First-principles data

bare β-Si3N4(0001), reaction SiMe3(NMe2) → SiMe3* + NMe2* (dissociative adsorption), 1.50 nm² cell | r2SCAN+rVV10 | length of the new Si-N bond in the product (shorter of two): 1.70 Å | length of the new Si-N bond in the product (longer of two): 1.79 Å